DFT results

- Y2Pd5Si2 (P4/mmm), (001) surface: r²SCAN surface energy 1.54 J/m²